DFT results

F-loss channel forming BrF⁻ in DEA to gaseous BrF2
functional: ωB97M-V//ωB97X-D3(BJ)
remark: not checked against measurements
thermodynamic threshold energy at 0 K: -1.08 eV

hydroxylated m-ZrO2(-111) with 4.5 bridging OH/nm², reaction O-H* + Ru(tmm)(CO)3 → O-Ru(CO)3(tmm·H)* (Ru(tmm)(CO)3 = tricarbonyl(trimethylenemethane)ruthenium) at a full inhibitor layer of butylphosphonic acid (bound by BuPO3H2 + OH* → PC4H10O3* + H2O; 4.5 per nm²), less one molecule per cell,, 1.33 nm² periodic slab model
functional: optB88-vdW//r²SCAN+rVV10
remark: not checked against measurements; a higher saddle may lie on the way; from a constrained structure, not a true saddle; the reference layer relaxed to a lower form; the true top may be higher
transition-state energy relative to the separated reactants: 2.47 eV
activation energy from the adsorbed state: 3.24 eV
ΔE_TS, inhibited minus uninhibited surface, each at its best site: 2.35 eV

polar dissociation of an isolated SnHI molecule to SnH⁺ and I⁻ by electron impact
functional: PBE0-D3(BJ)//ωB97X-D3(BJ)
remark: not checked against measurements
thermodynamic threshold energy at 0 K: 7.13 eV

MoO2Br2 surface species on an MoSi2(112) slab (tetragonal, Si-terminated)
functional: RPBE//rev-vdW-DF2
remark: the same calculation in rev-vdW-DF2 missed its lab check; some starts fell apart, so it may be short-lived
adsorption energy, with more negative values meaning stronger binding: -1.43 eV
formation energy ΔE_f with respect to solid molybdenum and gaseous HBr, H2O and H2: -2.31 eV

ThCr2Si2-type BaRh2As2 [I4/mmm], r2SCAN structure
functional: r²SCAN + SOC
ρ₀λ product along a (constant mean free path approximation): 13.7 ×10⁻¹⁶ Ω m²
ρλ along the c axis at constant λ: 17.6 ×10⁻¹⁶ Ω m²
ρλ product (constant mean free path, from the direction-averaged conductivity): 14.8 ×10⁻¹⁶ Ω m²

bare Mo(110) slab, Cl atom (bonded to 3 Mo of the surface; one of 3 alike) of reacted MoOCl4 (split into ClMoO (on Mo) and 3 × Cl (on Mo)), θ = 0.89 nm⁻²
functional: RPBE ΔSCF on r²SCAN+rVV10 geometries
remark: its lab check passed, but had no case like this; other products may be lower
Fermi-referenced Cl 2p3/2 XPS binding energy calibrated to a single measured peak: 199.35 eV

hydrogenation of the surface acac ligand to Hacac* by H2O*, leaving OH*, on Ni(111), Hacac: acetylacetone (enol), acac: acetylacetonate
functional: rev-vdW-DF2
remark: this method missed its lab check
energy barrier measured from the isolated adsorbed reactants: 0.21 eV

cleavage of adsorbed TiNF2 into adsorbed TiF2 and one N adatom on the (N,Ti)-terminated (100) face of TiN
functional: rev-vdW-DF2
remark: this method missed its lab check
barrier height from the adsorbed reactant to the transition state: 2.73 eV

wurtzite CoO(0001) with 5.7 bridging OH per nm² (a model of cobalt's native oxide), reaction O-H* + HfCl4 → O-HfCl3* + HCl at a full inhibitor layer of aniline (bound by aniline + OH* → C6H6N* + H2O; 3.6 per nm²), less one molecule per cell,, 1.40 nm² cell, gas at 10 Pa
functional: transition-state theory on optB88-vdW//r²SCAN+rVV10
remark: not checked against measurements; from a constrained structure, not a true saddle; the true top may be higher; this method nearly closes the oxide's gap; with estimated vibrations
common logarithm of the net per-site reaction rate in s⁻¹ at 150 °C, competition from other reactions ignored: 2.1
common logarithm of the net per-site reaction rate in s⁻¹ at 250 °C, competition from other reactions ignored: 3.9
common logarithm of the net per-site reaction rate in s⁻¹ at 350 °C, competition from other reactions ignored: 4.1

Zn(OSiH3)(g) + e⁻ → Zn(g) + SiH3O⁻(g)
functional: CCSD(T)//ωB97X-D3(BJ)
remark: not checked against measurements
thermodynamic threshold energy at 0 K: -1.06 eV

amorphous AlOF, reaction Al(C2H5)* + F* + Zn(C2H5)2(g) → Al(C2H5)2* + ZnF(C2H5)(g) at a top Al atom (originally bonded to 4 F and 2 O), in a rebuilt form of the surface, 1.39 nm² cell
functional: rev-vdW-DF2//r²SCAN+rVV10
remark: not checked against measurements; a state may be metastable; one site of one small amorphous model
ΔE of ligand uptake: 1.66 eV

manganese–zinc neutral-atom pair in isolation, lowest potential curve found, separated-atom asymptote set to zero
functional: scalar-relativistic PBE0
remark: not checked against measurements
potential energy of interaction with the atoms 0.6 Å apart: 634.6 eV
potential energy of interaction with the atoms 0.7 Å apart: 365.4 eV
potential energy of interaction with the atoms 0.8 Å apart: 223.6 eV
potential energy of interaction with the atoms 0.9 Å apart: 140.7 eV
potential energy of interaction with the atoms 1 Å apart: 89.61 eV
potential energy of interaction with the atoms 1.1 Å apart: 58.02 eV

gaseous ScO(OH)⁺, doublet, cation of: hydroxooxoscandium
functional: ωB97X-D3(BJ)
harmonic frequency 1 of 6 (lowest to highest): 154 cm-1
harmonic frequency 2 of 6 (lowest to highest): 395 cm-1
harmonic frequency 3 of 6 (lowest to highest): 456 cm-1
harmonic frequency 4 of 6 (lowest to highest): 732 cm-1
harmonic frequency 5 of 6 (lowest to highest): 862 cm-1
harmonic frequency 6 of 6 (lowest to highest): 3889 cm-1

amorphous oxide with a metal composition of In:Ga:Zn = 3:1:1, O atom (bonded to 2 In, 1 Ga and 1 Zn; 3.24 Å from the defect) at an O vacancy holding two H (charge +2; as one H on metal and a hydroxyl; the missing O was bonded to 3 In; nearest metals In at 1.8 Å, In at 2.5 Å, In at 2.7 Å, Zn at 3.3 Å and In at 3.5 Å)
functional: r²SCAN
remark: such values missed their lab check; a learned potential made the glass; the sign means little, as η is near 1
C_Q(¹⁷O): 2.44 MHz
EFG tensor asymmetry: 0.97

Si2N2O [Cmc21], O on N's site, charge -2, spin 1/2, about C1 symmetry, nucleus: Si with 2 O at 1.66 to 1.78 Å and 2 N at 1.80 to 1.82 Å, with the most spin
functional: PBEsol on HSE06 geometries
remark: this charge is never the stable one
Voronoi atomic spin population ρ: 0.257 electrons

amorphous In-Zn oxide (In:Zn = 1:1), O atom (bonded to 3 In; to 3 In and 1 Zn without the defect; 2.99 Å from the defect) at an O vacancy (charge 0; the missing O was bonded to 2 In and 1 Zn; nearest metals Zn at 1.7 Å, In at 1.7 Å, In at 2.1 Å, In at 3.2 Å and In at 3.4 Å)
functional: HSE06 on r²SCAN geometries
remark: such values missed their lab check; a learned potential made the glass
C_Q(¹⁷O): 5.07 MHz

NbSi2 [P6222], Co on Si's site
functional: PBEsol + defect scattering theory
remark: not checked against measurements; the functionals differ widely
orientationally averaged specific residual resistivity (dilute limit): 75.5 μΩ cm per at.%

dried amorphous SiO2, with strained, exposed Si and 1.4 free OH per nm², band of the Si-O stretch of OH bonded to Si (mixed with the motion of the slab's own bonds; one mode per cell) at the reacting site before the step O-H* + SiMe3(NMe2) → O-SiMe3* + HNMe2, 1.5 nm² cell
functional: PBEsol
remark: not checked against measurements; one small patch, and a learned potential made the glass; rough, from few k-points
I_IR per cell (in-plane, x + y): 95 km/mol

the gas-phase dissociative electron attachment e⁻ + EtCHO → CH3CHCHO⁻ + H, parent molecule: propanal
functional: PBE0-D3(BJ)//ωB97X-D3(BJ)
remark: not checked against measurements
thermodynamic threshold energy at 0 K: 2.15 eV

RuAl [Pm-3m], freestanding (111) thin film (t = 3.01 nm), 35 atomic layers thick, Al-terminated top and bottom, current in the [1-21] direction at 300 K
functional: PBEsol on rescaled r²SCAN geometries
remark: not checked against measurements
ballistic conductance divided by width (G_b/W): 34.3 G₀/nm
Sharvin conductance per unit cross section G_Sh/A: 0.882 ×10¹⁵ S/m²
Sharvin conductance per unit area relative to the bulk value: 0.642
conductivity relative to bulk at the same constant relaxation time: 0.418

RhTe2 [Pa-3], relaxed using the r2SCAN functional
functional: HSE06 + Boltzmann transport with a constant mean free path
remark: not checked against measurements
orbital magnetoresistance with the field perpendicular to the current (three-axis average, field × mean free path = 100 T nm): 1.2 %
orbital magnetoresistance with the field perpendicular to the current (three-axis average, field × mean free path = 1000 T nm): 40 %
orbital magnetoresistance with field parallel to current (average of three axes, B times mean free path = 100 T nm): 0.69 %
orbital magnetoresistance with field parallel to current (average of three axes, B times mean free path = 1000 T nm): 24 %

NH3 on an otherwise clean Cu(100) surface, adsorbed without dissociation, 0.99/nm²
functional: vdW-DF2
remark: the same calculation in r2SCAN+rVV10 missed its lab check
E_ad (negative values indicate attraction to the surface): -0.57 eV

Au on S's site in free-standing monolayer 1T-HfS2
functional: HSE06
remark: depends on the cell's size; not checked against measurements
formation energy when neutral (from fcc Au and α-S): 3.08 eV

Al0.75Sc0.25N (wurtzite), Ge content 6.25% of cation sites, compensating cation vacancies 2.08% of cation sites, relaxed lattice parameters and positions (zero stress), one Al32Sc12Ge3N48 SQS, no configurational averaging
functional: r²SCAN+rVV10
remark: not checked against measurements
unit-cell dimension a: 3.224 Å
c lattice parameter: 5.014 Å

wurtzite ZnO [P63mc], Pt_{Zn}, charge +2, spin 1, about C3v symmetry, nucleus: Zn with 4 O at 1.92 to 2.07 Å, 3.04 Å from the atom with the most spin, mean of 3 alike
functional: PBEsol on HSE06 geometries
remark: the ground state is unsure; the isotropic part lacks core polarization
⁶⁷Zn Fermi contact parameter a: -2.71 MHz
⁶⁷Zn dipolar hyperfine coupling T (A∥ = a_iso + 2T): 0.05 MHz

the aqueous oxidation of the Si-Si bond of SiHF2-SiH3 (a cluster model of silicon) by HO2⁻, 3 further explicit waters, etchant at 1 mol/L, multistep oxidation
functional: PBE0-D3(BJ)/SMD//B3LYP-D4
remark: this method missed its lab check; another path, with a much lower barrier, may be taken instead
ΔG‡(25 °C, largest rise from reactants or any earlier minimum): 27.2 kJ/mol
log₁₀(k_TST/s⁻¹) per bond (25 °C, [etchant] = 1 M): 8.0

gas-phase dissociative attachment (e + TaO(NH2)2 → NH2 + TaO(NH2)⁻)
functional: B2GP-PLYP-D3(BJ)//ωB97X-D3(BJ)
remark: not checked against measurements
thermodynamic threshold energy at 0 K: 3.67 eV

Cd-substituted perovskite SrTiO3 (1 Cd on Sr sites per 4 formula units), stress-free, space group Cm, pseudocubic axes a ≤ b ≤ c, single domain at 0 K and fixed strain
functional: r²SCAN+rVV10 with PBEsol's Born charges and ε∞
remark: this method missed its lab check; functionals disagree on how polar it is; the cell is polar, so this may be a frozen ferroelectric's response; omits the quantum motion that keeps real SrTiO3 non-polar
a-axis relative permittivity between −1 and +1 MV/cm: 225
field-induced polarization along a at 1 MV/cm: 19.81 μC cm⁻²
stored energy density ∫E dP from 0 to 1 MV/cm along a: 5.60 J/cm³

asymmetric 52.2° grain boundary (3 -4 0)/(2 -11 10) (Σ75) in fcc Ir
functional: LAK + Landauer transport
remark: the same calculation in r2SCAN missed its lab check
areal resistance: 0.616 fΩ m²
mean reflection coefficient for electrons arriving from the (3 -4 0) grain: 55.4 %
mean reflection coefficient for electrons arriving from the (2 -11 10) grain: 54.7 %
G/A (Landauer): 0.8941 ×10¹⁵ S/m²

gas-phase dissociative attachment (e + SiF(NCO) → NCO + SiF⁻)
functional: PBE0-D3(BJ)//ωB97X-D3(BJ)
remark: not checked against measurements
thermodynamic threshold energy at 0 K: 3.92 eV

dissociation of adsorbed RuO3(OH) into adsorbed RuO4 and H on Ru(10-15)
functional: harmonic transition-state theory on r²SCAN+rVV10//rev-vdW-DF2
remark: the same calculation in rev-vdW-DF2 missed its lab check on barriers
log10 of the forward rate constant in s⁻¹ at 200 °C: 3.3
log10 of the forward rate constant in s⁻¹ at 300 °C: 5.0
log10 of the forward rate constant in s⁻¹ at 400 °C: 6.2
300 °C reverse rate constant per site at unit coverages, log10(k/s⁻¹): 2.9

O-site vacancy in amorphous quaternary In–Ga–Zn–O, In:Ga:Zn = 1:1:2, independent structural model 4 with 162 atoms
functional: HSE06 (relaxed in HSE06)
remark: a learned potential made the glass; not checked against measurements; the RPA puts such levels lower in energy
+2/0 transition level depth below the conduction band edge, from the global-minimum site of each charge state: 0.16 eV